Computed values

alpha-Zn₂V₂O₇, vanadium-site Mn (Mn_V) by r2SCAN, against HSE06's band edges → donor CTL below the CB minimum 2.82 eV, acceptor energy level E_A measured from the top of the valence band 2.92 eV, distance of the deepest charge transition level from the closer band edge 1.22 eV
NiGeO3 (R-3) by DFT (r2SCAN) → V/N 9.6 Å³/atom
Sc2AsS (R-3m), interstitial He by DFT (r2SCAN) → interstitial helium binding energy -2.23 eV, change in cell volume induced by one extra helium atom 9.1 Å3, ΔM_tot of the cell on adding one He atom 0.00 Bohr magnetons
monoclinic O9 Ti8 (C2/m) by DFT (r2SCAN) → net spin moment 0.00 μB per atom
cubic Au1 Nb6 Pt1 (Pm3̄) by DFT (r2SCAN) → V/N 17.5 Å³/atom
monoclinic C6 Hf5 Zr1(101̄) slab (C2/m) by DFT (r2SCAN) → workfunction 4.11 eV
Ni3Zn (I4/mmm) by DFT (r2SCAN) → site magnetic moment (max.) 0.72 Bohr magnetons, magnetisation μ_0M 0.41 T, Fermi-level spin polarization magnitude 62 %, magnetic energy difference ΔE = E_other − E_FM (lowest-energy other order) 36 meV per magnetic atom
orthorhombic B1 Fe1 O4 Pb1 (Pnma) by r2SCAN+rVV10 → enthalpy of formation -1.95 eV per atom